r2SCAN with semicore states gives an O atom (bonded to 1 In, 1 Ga and 2 Zn at 1.94 to 2.20 Å) in low-density a-InGaZnO4 (ρ = 5.24 g/cm³) (defect-free, melt-quenched sample 7) (remark: such values missed their lab check; a learned potential made the glass) a NQCC C_Q for ¹⁷O of 2.82 MHz.